Calculated properties

compound  symmetry  method  remark  result
tetragonal CaPd2Si2  I4/mmm  DFT (r2SCAN)  -  atomic volume 17 Å³ per atom
rhombohedral O12ScY7  R-3  hybrid DFT (HSE06)  -  net spin moment 0.0 Bohr magnetons per atom
tetragonal AgMn2Ru  I4/mmm  DFT (r2SCAN)  -  bulk modulus K 137 GPa
orthorhombic In10MgS6Se10  Pnnm  r2SCAN+rVV10  -  net spin moment 0.0 Bohr magnetons per atom
monoclinic La2Mn3O9  C2/m  DFT (r2SCAN)  -  shear modulus 116 GPa; Young's modulus 291 GPa
monoclinic AgCdTe3Zn  C2/m  r2SCAN+rVV10  the magnetic order is undecided  highest magnetic moment on any atom 0.07 μ_B; magnetization 0.01 T; modulus of the electron spin polarization P(EF) 6 %
triclinic AgGe4Lu7O20  P1  hybrid DFT (HSE06)  -  theoretical E_gap with SO coupling 1.90 eV
CaHg10TcTe4S8  P1  r2SCAN+rVV10  -  D_calc 7.27 g/cm^3; energy relative to the most stable decomposition products 185 meV/atom; cohesive energy per atom 2.39 eV per atom